Simulation summary

r2SCAN ΔSCF on r2SCAN+rVV10 geometries gives a surface In atom (bonded to 5 O; 0.9 Å below the surface's top heavy atom; one of 12 alike) of clean (111) facet of bixbyite-structured In2O3 (remark: its calibration, in a metal, may not carry over) a core-level In 3d5/2 binding energy (from the vacuum level, calibrated to one measured line) of 449.55 eV.
HSE06 ΔSCF on r2SCAN+rVV10 geometries predicts that a surface In atom (bonded to 5 O; 1.4 Å below the surface's top heavy atom) of amorphous InGaZnO4 with 6.9 OH per nm² (remark: its lab check passed, but had no case like this; one small patch, and a learned potential made the glass; the surface is metastable, as it has a lower form; its calibration, in a metal, may not carry over) has a core-level In 3d5/2 binding energy (from the vacuum level, calibrated to one measured line) of 449.78 eV.